HSE06 gives W migration by the interstitial mechanism in SnO2 in P42/mnm (rutile, charge +3, unpaired electrons: 1) (remark: r2SCAN's barrier changed by +0.36 eV from the smaller supercell to the larger, so it may not be converged in the cell's size; In r2SCAN, at the lowest form, a mostly filled level lies 0.40 eV above the host's conduction edge, so with that method's gap the defect may not hold this charge there) a migration barrier within the (0 0 1) plane of 1.64 eV. r2SCAN gives the (001) RuNbP surface in Pnma (Nb termination above P) a mean in-plane tensile surface stress of 2.6 N/m.